First-principles data

SiGeN2O (Cc, no. 9) was studied in MACE-MPA-0 (machine-learned potential), where its cell volume per atom equals 13.2 Å³/atom.
boron thiophosphate(1 0 0) (I-4, no. 82) (film thickness 13.2 Å) was studied in GGA-PBEsol, where its ionisation energy equals 5.60 eV.
A Hf-on-Ta substitution (Hf_Ta) (6-fold site) in Ta2VN3 (P-6, no. 174) (x_Hf = 25%) was studied in AM05, where its density of states within about 0.4 eV of the Fermi energy equals 0.192 states/eV per atom.
Ba2PtAuAs2 (Amm2, no. 38) was studied in PET-MAD-S 1.6 (machine-learned potential), where its cell volume per atom equals 26.7 Å³/atom.